Simulation summary

When HfO6SnTi (P4_2nm, tetragonal) is calculated with r²SCAN, the density-of-states mass of conduction electrons is 1.5 m0, the Nc at 300 K is 4.7e+19 cm⁻³, the energy offset of the second conduction band from the first is 0.59 eV, the hole effective mass is 1.9 m0, the hole density-of-states effective mass is 1.8 m0 and the effective valence band density of states (300 K) is 6.2e+19 cm⁻³.